DFT results

1. B2 InPd: GGA-PBEsol density of states within about 0.2 eV of the Fermi level 0.342 states/eV per atom, mean Fermi velocity 10.14 10⁵ m/s
2. Hg2MgS2Se in I4mm, no. 107: GGA-PBEsol density of states within about 0.2 eV of the Fermi level 0.244 states/eV per atom
3. Hf2OF5 in Immm: r²SCAN density of states within about 0.2 eV of the Fermi level 0.366 states/eV per atom
4. LaO2 in P42/mnm, no. 136: r²SCAN (remark: doubtful: a missing or small moment may come from starting with too little spin, or none) density of states within about 0.2 eV of the Fermi level 0.296 states/eV per atom, energy relative to the C2/m structure 475.5 meV/atom
5. CoMn in Pnma, no. 62: HSE density of states within about 0.2 eV of the Fermi level 0.599 states/eV per atom
6. Ag3Co5 in Pmm2, no. 25, on the lattice of Co5Pd3: GGA-PBEsol density of states within about 0.2 eV of the Fermi level 1.037 states/eV per atom, spin polarisation near the Fermi level -69.55 %, largest spin moment on one atom 1.662 μB
7. AlPtRhRu in F-43m, no. 216, on the lattice of RuPtNiAl: MVS (remark: doubtful: the average over energy may be far from the value at the Fermi level itself, and can even change the other way) density of states within about 0.2 eV of the Fermi level 1.331 states/eV per atom
8. LaOs2Hg2C in P4/mmm, on the lattice of LaOs2Zn2C: r2SCAN+SOC density of states within about 0.2 eV of the Fermi level 0.478 states/eV per atom
9. FeSi2Ti in Fm-3m, no. 225, on the lattice of MnFeSi2: DFT-LDA (remark: doubtful: the run may have ended in a false, metastable or unconverged electronic or spin state) density of states within about 0.2 eV of the Fermi level 1.845 states/eV per atom, mean Fermi velocity 1.959 10⁵ m/s, largest spin moment on one atom 0.000 μB
10. AgCo2Ta2 in P4/mbm, no. 127: vdW-DF3-opt2 density of states within about 0.2 eV of the Fermi level 0.817 states/eV per atom
11. Se2Ta in R-3m, no. 166: DFT-LDA density of states within about 0.2 eV of the Fermi level 0.564 states/eV per atom, mean Fermi velocity 4.803 10⁵ m/s
12. Ag3In2Sn3 in R-3m, no. 166: MS0 density of states within about 0.2 eV of the Fermi level 0.327 states/eV per atom
13. Ga3GeRh4 in R3, no. 146, on the lattice of Co4Ga3Ge: WC density of states within about 0.2 eV of the Fermi level 0.456 states/eV per atom
14. AlB2-type NbB2 in P6/mmm: GGA-PBEsol density of states within about 0.2 eV of the Fermi level 0.330 states/eV per atom, mean Fermi velocity 8.349 10⁵ m/s
15. PPtRu in F-43m, no. 216, -0.5% biaxial strain in the (110) plane: LAK density of states within about 0.2 eV of the Fermi level 0.318 states/eV per atom, mean Fermi velocity 9.110 10⁵ m/s
16. A-site-ordered BaMn2NdO6: GGA-PBEsol density of states within about 0.2 eV of the Fermi level 0.978 states/eV per atom, spin polarisation near the Fermi level 92.45 %, largest spin moment on one atom 3.114 μB
17. BaCu3O4 in Cmmm, no. 65, +0.75% uniaxial strain along [001]: GGA-PBEsol density of states within about 0.2 eV of the Fermi level 0.338 states/eV per atom, spin polarisation near the Fermi level 1.53 %, uniaxial stress, positive in tension 0.441 GPa
18. AlN4RuTi2 in P-6m2, no. 187: r2SCAN+D3(BJ)-ATM density of states within about 0.2 eV of the Fermi level 0.338 states/eV per atom
19. Al3Cr in I4/mmm, no. 139: r2SCAN+rVV10 (remark: not the ground state) density of states within about 0.2 eV of the Fermi level 0.315 states/eV per atom, spin polarisation near the Fermi level -15.02 %, largest spin moment on one atom 2.829 μB
20. ScTe in P63/mmc, no. 194, +1.5% biaxial strain in the (10-10) plane: GGA-PBEsol density of states within about 0.2 eV of the Fermi level 0.548 states/eV per atom, energy relative to the unstrained cell 3.073 meV/atom, mean in-plane stress, positive in tension 1.520 GPa
21. Ge7C in Pmm2, +3% biaxial strain in the (010) plane, other dimensions held: optB88-vdW density of states within about 0.2 eV of the Fermi level 0.080 states/eV per atom
22. CoScSi2Ti in C2/m, no. 12, +1% biaxial strain in the (100) plane: SCAN+rVV10 density of states within about 0.2 eV of the Fermi level 0.542 states/eV per atom
23. InTe in Fm-3m, no. 225, -1% uniaxial strain along [110]: r²SCAN density of states within about 0.2 eV of the Fermi level 0.477 states/eV per atom, mean Fermi velocity 9.500 10⁵ m/s, energy relative to the unstrained cell 0.489 meV/atom, uniaxial stress, positive in tension -0.459 GPa
24. MnTe in P4/nmm: rev-vdW-DF2 (remark: not the ground state) density of states within about 0.2 eV of the Fermi level 0.857 states/eV per atom, spin polarisation near the Fermi level 37.42 %, largest spin moment on one atom 1.739 μB [expt.: MnTe (NiAs type, P63/mmc): ordered moment = 5 μB (for Mn)]
25. Au2Ga2In in P63/mmc, no. 194, +1% uniaxial strain along [0001]: optB86b-vdW density of states within about 0.2 eV of the Fermi level 0.345 states/eV per atom, energy relative to the unstrained cell 0.641 meV/atom, uniaxial stress, positive in tension 1.039 GPa
26. RuWO5 in Amm2: LAK density of states within about 0.2 eV of the Fermi level 0.235 states/eV per atom
27. CsCl-type AlIr, +0.75% biaxial strain in the (111) plane: SCAN+rVV10 (remark: doubtful) density of states within about 0.2 eV of the Fermi level 0.246 states/eV per atom, mean Fermi velocity 4.311 10⁵ m/s
28. HfPdGa in P-62m: GGA-PBEsol (remark: doubtful) density of states within about 0.2 eV of the Fermi level 0.370 states/eV per atom
29. RuRh2Al3 in P-3m1: LDA (VWN) density of states within about 0.2 eV of the Fermi level 0.197 states/eV per atom
30. AlInMgSc in Pmmm, no. 47: HSE density of states within about 0.2 eV of the Fermi level 0.245 states/eV per atom, mean Fermi velocity 9.265 10⁵ m/s
31. Ba2GaPd4Zn3 in P-4m2, no. 115: MN12-SX density of states within about 0.2 eV of the Fermi level 0.376 states/eV per atom
32. AlAuCu2 in F-43m, no. 216: DFT-LDA density of states within about 0.2 eV of the Fermi level 0.261 states/eV per atom, mean Fermi velocity 12.34 10⁵ m/s